Simulation summary

When monoclinic (P21/c) HfO2 with Al on 6.25% of the cation sites, Y on 6.25% of the cation sites and compensating vacancies on 3.12% of the O sites (stress-free, one quasi-random Hf28Al2Y2O62 cell) is calculated with HSE06 on r²SCAN+rVV10 geometries (remark: not checked against measurements), the theoretical band gap (counting any defect levels) is 5.38 eV.
When the reaction [C4H9S]* + Ru(C6H6)(chd) → [C4H9S]Ru(C6H6)* + chd (Ru(C6H6)(chd) = (benzene)(1,3-cyclohexadiene)ruthenium) at a full inhibitor layer of butanethiol (bound by BuSH → C4H9S* + ½ H2; 5.6 per nm²) on bare TiN(100) (1.78 nm² cell) is calculated with rev-vdW-DF2//r²SCAN+rVV10 (remark: not checked against measurements; from a constrained structure, not a true saddle; its electronic state is in doubt; the reference layer relaxed to a lower form), the ETS relative to the separated reactants is 5.54 eV and the barrier height measured from the adsorbed state is 5.95 eV.
We ran rev-vdW-DF2 on the band of the Sn-H stretch of SnH3 bonded to Si (the lower in wavenumber of 2 such; one mode per cell) at the reacting site after the step SnH4(g) → SnH3* + H* (at the two atoms of one dimer (bare Si and bare Si)) on clean Si(001)-2×1 (2.4 nm² cell) (remark: the product may have lower forms) and found that its harmonic normal-mode frequency is 1776 cm⁻¹.
When the reaction [C5H7O2]* + MoCl5 → Cl* + [C5H7O2]MoCl4* at a full inhibitor layer of acetylacetone (enol) (bound by Hacac + OH* → C5H7O2* + H2O; 2.8 per nm²) on w-CoO(0001) with a bridging OH density of 5.7 × 10¹⁴ cm⁻² (Co native oxide model) (simulation cell cross-section 1.40 nm²) is calculated with r²SCAN+rVV10 (remark: not checked against measurements; from a constrained structure, not a true saddle; its electronic state is in doubt), the ETS relative to the separated reactants is -1.04 eV and the barrier height measured from the adsorbed state is 2.36 eV.
We ran r2SCAN meta-GGA on an In atom (bonded to 5 O; 3.44 Å from the defect) at interstitial H (charge -1; as H on metal; nearest metals Ga at 1.6 Å, Zn at 1.8 Å, Ga at 3.0 Å, Zn at 3.2 Å and Ga at 3.3 Å) in amorphous InGaZnO4 of low density (5.24 g/cm³) (remark: such values missed their lab check, which had only other elements; a learned potential made the glass; usually not the lowest form at this charge) and found that its QCC C_Q for In-115 is -193 MHz and its electric-field-gradient (EFG) asymmetry η is 0.58.
When a surface Ir atom (bonded to 9 Ir, and to C of the adsorbate; 0.1 Å above the adsorbate-free surface's top heavy atom; one of 2 alike) beside reacted GaMe3 (split into CH3Ga (on Ir) and 2 × CH3 (on Ir)) on clean Ir(111) surface (coverage 0.98 × 10¹⁴ cm⁻²) is calculated with PBEsol ΔSCF on r²SCAN+rVV10 geometries (remark: its lab check passed, but had no case like this; other products may be lower), the BE(Ir 4f7/2) relative to the Fermi edge with single-line experimental calibration is 60.50 eV and the ΔEB(Ir 4f7/2) relative to the substrate line is -0.31 eV.
When C_Al at the ISF on the (111) plane in cubic aluminium antimonide [F-43m] (charge state +1) is calculated with r²SCAN (VASP) (remark: not checked against measurements; uncertain by about 0.005 eV from the potential step across the fault), the dopant segregation energy at the site closest to the fault plane, taken from the side of the polar fault with the lower dopant energy, negative values meaning segregation is favored is 0.018 eV and the dopant segregation energy at the most favorable site near the fault, taken from the side of the polar fault with the lower dopant energy, negative values meaning segregation is favored is -0.017 eV.
We ran HSE06-D3(BJ)//r²SCAN+rVV10 with a ωB97M-V cluster correction on the etch step (*Ge)2Si(OH)2 + H2O(g) + H2O(g) → (*Ge)Si(OH)3 + *GeH + H2O(g) (H2O breaking the Si-Ge back bond, with a second H2O as the proton's relay; once the site has reacted with 1 H2O) on Si0.5Ge0.5(100)-(2×1), with one H on each dimer atom (at the Si that starts bonded to O at 1.64, O at 1.65, Ge at 2.38 and Ge at 2.39 Å, whose 2.38 Å bond breaks, 1.22 nm² cell) (remark: r2SCAN+rVV10 missed its lab check on barriers; a higher saddle may lie on the way; one random arrangement of the alloy; the saddle covers only part of the step) and found that its barrier height ΔE‡ above the adsorbed pre-reaction complex is 1.32 eV, its TS energy relative to isolated reactants is 0.35 eV and its energy barrier for the back reaction from the adsorbed product complex is 1.39 eV.
When Fe on Ti's site in rutile TiO2 [P42/mnm] (charge -2, spin 2, about D2h symmetry) is calculated with DD-PBE0 on HSE06 geometries, the total spin population on the Fe atoms is 3.66 electrons, the total spin population on the O atoms is 0.26 electrons and the total spin population on the Ti atoms is 0.08 electrons.
When the gas-phase dissociation GaCl(OMe) → GaCl + OCH3 is calculated with ωB97M-V//ωB97X-D3(BJ) (remark: not checked against measurements), the bond dissociation energy at 0 K is 1.34 eV.
We ran DFT-LDA on rutile-phase TiO2 with 1 substitutional Ge on the Ti sublattice per 8-formula-unit supercell (fully strained epitaxial (110) film on IrO2, monoclinic Cm phase, ideal rutile axes, a ≤ b) (remark: the same calculation in PBEsol on the r2SCAN+rVV10 structure missed its lab check; for one orientation of the dopants) and found that its ε∞,aa is 7.18, its b-axis optical permittivity is 7.18 and its high-frequency dielectric constant along c is 7.58.
We ran optB88-vdW//rev-vdW-DF2 on the reaction WO2F* → WOF* + O* on Si-terminated tetragonal WSi2(112) (remark: this method puts whole depositions too far uphill; the surface itself rearranges) and found that its ΔEr (each adsorbed species calculated separately) is 0.05 eV.